First-principles data

* hexagonal La<sub>2</sub>O<sub>3</sub>, complex of Hf replacing La and N replacing O (HfLa–NO), charge +1, spin 1/2, on the O site with 6 La at a mean 2.73 Å, about C1 symmetry, nucleus: La with 6 O at 2.36 to 2.71 Å and 1 N at 2.75 Å, 2.75 Å from the atom with the most spin: PBEsol on HSE06 geometries (remark: this charge is never the stable one; the isotropic part lacks core polarization) isotropic ¹³⁹La hyperfine coupling a -10.4 MHz, axial ¹³⁹La hyperfine coupling b (A∥ = a + 2b) 1.94 MHz